crystal  space group  system  method  remark  result
Au2ZnSiS4  I-42m  at 4 GPa  PBEsol  -  volume per atom 19.1 Å^3/atom
Ge6O  P-31m  -  LDA  -  density of states N(E) averaged over approximately EF ± 0.2 eV 0.501 states/eV per atom
Al2AsGaInSb3  Pm  ε_[010] = +2%, uniaxial  r2SCAN  -  volume per atom 29.2 Å^3/atom
GaInTe3  R32  -  r2SCAN  -  calculated density 6.207 g/cm³; average nearest-neighbour interatomic distance 2.855 Å; a-axis lattice constant 7.303 Å; lattice parameter c 19.72 Å; average distance from the Te site to its 4 nearest neighbors 2.922 Å
HfLi2O6W  R3  -  PBEsol  doubtful: it includes the strain energy of another functional's geometry  formation energy from the elements -2.66 eV per atom
LuO3Y  P3m1  -  PBEsol  -  lowest optical phonon frequency at Γ (imaginary shown as negative) 122.8 1/cm; mean electronic dielectric constant ε∞ 4.440; directionally averaged long-wavelength refractive index 2.107; linear birefringence (e-ray index minus o-ray index) -0.036
O9Pb3Ti2Zr  P4mm  -  r2SCAN  doubtful: it includes the strain energy of another functional's geometry  formation energy from the elements -2.64 eV per atom
As4Mg3Y2  P-43m  -  RPBE  -  electron band mass 0.46 m₀